Simulation summary

tetragonal Sc<sub>2</sub>NiCuC in P4/mmm, #123 was studied in r2SCAN, where its absorption of a small sphere in water (400 to 700 nm) equals 20 μm²/μm³ and its absorption of a small sphere in water (700 to 1350 nm) equals 8.6 μm²/μm³.
Within r2SCAN, Y4Au3Ga in Pmm2 is found to have an absorption of a small sphere in water (400 to 700 nm) of 29 μm²/μm³ and an absorption of a small sphere in water (700 to 1350 nm) of 5.6 μm²/μm³.
Within r2SCAN, orthorhombic VCoAl in Cmcm, #63 is found to have an absorption of a small sphere in water (400 to 700 nm) of 13 μm²/μm³ and an absorption of a small sphere in water (700 to 1350 nm) of 3.8 μm²/μm³.
Within r2SCAN, trigonal Fe<sub>2</sub>Zn in P-3m1, #164 is found to have an absorption of a small sphere in water (400 to 700 nm) of 16 μm²/μm³ and an absorption of a small sphere in water (700 to 1350 nm) of 6.8 μm²/μm³.
trigonal SnSbAs in P3m1, #156 was studied in r2SCAN+rVV10, where its absorption of a small sphere in water (400 to 700 nm) equals 4.1 μm²/μm³ and its absorption of a small sphere in water (700 to 1350 nm) equals 0.95 μm²/μm³.
Within r2SCAN, tetragonal Mg<sub>3</sub>AgIn<sub>2</sub> in P4/mmm, #123 is found to have an absorption of a small sphere in water (400 to 700 nm) of 7.8 μm²/μm³ and an absorption of a small sphere in water (700 to 1350 nm) of 1.5 μm²/μm³.
Within r2SCAN, orthorhombic Y<sub>4</sub>PS<sub>3</sub> in Cmmm, #65 is found to have an absorption of a small sphere in water (400 to 700 nm) of 42 μm²/μm³ and an absorption of a small sphere in water (700 to 1350 nm) of 5.6 μm²/μm³.
Within r2SCAN, tetragonal ScHfZnAl in P4mm, #99 is found to have an absorption of a small sphere in water (400 to 700 nm) of 13 μm²/μm³ and an absorption of a small sphere in water (700 to 1350 nm) of 3.7 μm²/μm³.
orthorhombic TaRuRhPd in Pmmm, #47 was studied in r2SCAN, where its absorption of a small sphere in water (400 to 700 nm) equals 7.3 μm²/μm³ and its absorption of a small sphere in water (700 to 1350 nm) equals 3.4 μm²/μm³.
tetragonal Ca<sub>5</sub>Si<sub>3</sub> in I4/mcm, #140 was studied in r2SCAN, where its absorption of a small sphere in water (400 to 700 nm) equals 13 μm²/μm³ and its absorption of a small sphere in water (700 to 1350 nm) equals 2.9 μm²/μm³.
orthorhombic ordered Sr<sub>1.5</sub>Ca<sub>1.5</sub>Pd<sub>2</sub> in Amm2, #38 was studied in r2SCAN, where its absorption of a small sphere in water (400 to 700 nm) equals 31 μm²/μm³ and its absorption of a small sphere in water (700 to 1350 nm) equals 5.9 μm²/μm³.
orthorhombic YZrCu in Cmcm, #63 was studied in r2SCAN, where its absorption of a small sphere in water (400 to 700 nm) equals 17 μm²/μm³ and its absorption of a small sphere in water (700 to 1350 nm) equals 5.1 μm²/μm³.